Calculated properties

Q: What does GFN1-xTB (tight binding) give for CaF2-type NiSi2 (+1% (001) biaxial strain)?
A: The energy relative to the unstrained cell is -0.044 meV/atom and the mean in-plane stress, positive in tension is 0.073 GPa.

Q: What does DFT (PBEsol) give for ilmenite-type TiCdO3 (+2% biaxial (0001) strain at constant perpendicular cell length)?
A: The energy relative to the unstrained cell is 11.91 meV/atom and the mean in-plane stress, positive in tension is 8.111 GPa.

Q: What does CHGNet 0.3.0+D3(BJ) (machine-learned potential) give for LaBiAl2O6 (R32) (+1.5% biaxial strain in the (0001) plane)?
A: The energy relative to the unstrained cell is 5.335 meV/atom and the mean in-plane stress, positive in tension is 5.232 GPa.

Q: What does DFT-LDA give for an ultrathin sheet of HgPbSe2 (in-plane ε_xx = ε_yy = +1.5%)?
A: The energy relative to the unstrained cell is 3.492 meV/atom and the mean in-plane stress, positive in tension is 0.973 N/m.

Task: estimate the MACE-MPA-0 (machine-learned potential) result for Suzuki phase MnNa6Cl8 (ε_[110] = +3%, uniaxial).
Answer: energy relative to the unstrained cell 1.817 meV/atom and uniaxial stress, positive in tension 0.786 GPa

Q: What does PET-OMat-S (machine-learned potential) give for Fe3Y (No. 166) (-2% (0001) biaxial strain)?
A: The energy relative to the unstrained cell is 5.995 meV/atom and the mean in-plane stress, positive in tension is -3.209 GPa.

Q: What does DFT-LDA give for MoSSe (No. 164) (ε_[0001] = +4.5%, uniaxial)?
A: The energy relative to the unstrained cell is 3.709 meV/atom and the uniaxial stress, positive in tension is 1.484 GPa.

Task: estimate the PET-MAD-S 1.6 (machine-learned potential) result for Rb3CuO2 (P21/c) (+2.25% shear strain between [100] and [010]).
Answer: energy relative to the unstrained cell 0.449 meV/atom and shear stress 0.273 GPa

Task: estimate the DFT-LDA result for Ge2SiN4 (No. 6) (ε_[010] = -1%, uniaxial).
Answer: energy relative to the unstrained cell 1.573 meV/atom and uniaxial stress, positive in tension -4.336 GPa

Q: What does PET-OMAD-S (machine-learned potential) give for beta-quartz SiO2 (-2.4% biaxial (0001) strain at constant perpendicular cell length)?
A: The energy relative to the unstrained cell is 13.52 meV/atom and the mean in-plane stress, positive in tension is -6.688 GPa.

Task: estimate the MACE-MPA-0 (machine-learned potential) result for SnGe3Si2N8 (Pm) (+2% biaxial strain in the (001) plane).
Answer: energy relative to the unstrained cell 8.307 meV/atom and mean in-plane stress, positive in tension 5.111 GPa

Task: estimate the DFT (PBEsol) result for Nb2TaK3O9 (No. 38) (+3% (100) biaxial strain).
Answer: energy relative to the unstrained cell 13.85 meV/atom and mean in-plane stress, positive in tension 5.107 GPa

Q: What does PBE+D3(BJ) give for hexagonal In2ZnS4 (No. 186) (ε_[1-100] = -2%, uniaxial)?
A: The energy relative to the unstrained cell is 2.198 meV/atom and the uniaxial stress, positive in tension is -1.530 GPa.

Task: estimate the revPBE result for SnSi3C4 (Amm2) (+4.5% uniaxial strain along [001], other dimensions held).
Answer: energy relative to the unstrained cell 22.77 meV/atom and uniaxial stress, positive in tension 13.43 GPa

Q: What does DFT-LDA give for CdCl2 (No. 166) ([0001], [1-100] shear strain component = +4.5%)?
A: The energy relative to the unstrained cell is 0.950 meV/atom and the shear stress is 0.267 GPa.

Q: What does MACE-MPA-0 (machine-learned potential) give for NiPtCo (No. 44) (-2% (001) biaxial strain)?
A: The energy relative to the unstrained cell is 12.72 meV/atom and the mean in-plane stress, positive in tension is -8.067 GPa.

Task: estimate the PBEsol+D3 result for Cd4Mg3SeTe6 (No. 8) (-1% (001) biaxial strain).
Answer: energy relative to the unstrained cell 0.853 meV/atom and mean in-plane stress, positive in tension -0.439 GPa

Q: What does PET-MAD-S 1.6 (machine-learned potential) give for TiHfN2 (No. 59) (-1% (001) biaxial strain)?
A: The energy relative to the unstrained cell is 3.287 meV/atom and the mean in-plane stress, positive in tension is -5.006 GPa.

Q: What does DFT (PBEsol) give for cubic double perovskite GaSr2SbO6 (+1% (110) biaxial strain)?
A: The energy relative to the unstrained cell is 2.151 meV/atom and the mean in-plane stress, positive in tension is 3.167 GPa.

Task: estimate the r2SCAN meta-GGA result for Ga2AlAs2Sb (Imm2) (-2.25% uniaxial strain along [100], other dimensions held).
Answer: energy relative to the unstrained cell 5.477 meV/atom and uniaxial stress, positive in tension -3.108 GPa

Task: estimate the PET-OMat-S (machine-learned potential) result for an ultrathin sheet of GeSb2STe3 (uniaxially strained in-plane by +3%, normal to a shortest lattice vector, remaining dimensions unchanged).
Answer: energy relative to the unstrained cell 2.510 meV/atom and uniaxial stress, positive in tension 1.202 N/m

Task: estimate the DFT (PBEsol) result for ZnCd4O5 (No. 166) (+1.6% (0001) biaxial strain).
Answer: energy relative to the unstrained cell 3.844 meV/atom and mean in-plane stress, positive in tension 3.218 GPa

Task: estimate the PET-OMat-S (machine-learned potential) result for Al2GaPAs2 (No. 156) (+2% (0001) biaxial strain).
Answer: energy relative to the unstrained cell 8.650 meV/atom and mean in-plane stress, positive in tension 2.966 GPa

Q: What does SevenNet-0 (machine-learned potential) give for PbGe7 (No. 156) (ε_[0001] = +1%, uniaxial)?
A: The energy relative to the unstrained cell is 0.246 meV/atom and the uniaxial stress, positive in tension is 0.277 GPa.